r2SCAN gives cubic K3Yb2(PO4)3 (space group #230) (remark: the magnetic order is undecided) a highest magnetic moment on any atom of 0.90 μB, a saturation magnetization of 0.00 T and a min(E_non-FM) − EFM of -1 meV per magnetic atom.
r2SCAN predicts that LuHfN2 (space group I41/amd) has a bulk modulus B0 of 237 GPa.
HSE06 predicts that FeAl2Te4 (space group I-4) has a theoretical direct gap Eg^dir of 2.24 eV and a bandgap calculated with spin–orbit coupling (SOC) of 2.12 eV.
r2SCAN gives cubic LiBa2IrO6 (space group #225) a decomposition energy per O2 released of 2.33 eV per molecule and a mass of O2 liberated in step 1 per unit mass of starting material of 2.3 %.